With DFT-HSE06, we obtain for O vacancy near the amorphous La2O3/amorphous SiO2 interface (2-coordinated site (all Si) in amorphous SiO2, 4.6 Å away from interface 2) (remark: one site in one model; one charge is only metastable; the defect moves or rebonds away from this site; includes a wider rearrangement of the stack; not converged with the cell's size; an unsure charge correction; this method missed its lab check) a Fermi level above the amorphous La2O3 VBM at which charge states +2 and +1 have equal formation energy of 6.86 eV, a CTL (+2/+1) depth below the a-La2O3 CBM of -2.14 eV, a Fermi level above the amorphous SiO2 VBM at which charge states +2 and +1 have equal formation energy of 9.07 eV and a CTL (+2/+1) depth below the a-SiO2 CBM of -1.60 eV.

Calculations on O vacancy decorated with 2 F atoms near the amorphous La2O3/amorphous HfO2 interface (d_int = 0.5 Å (in a-HfO2, from interface #1)) with TASK (remark: one site in one model; one charge is only metastable; the glass itself may hold the carrier; includes a wider rearrangement of the stack; its depth differs with its charge; the same calculation in HSE06 missed its lab check) yield a Fermi level above the amorphous La2O3 VBM at which charge states +1 and 0 have equal formation energy of -0.67 eV.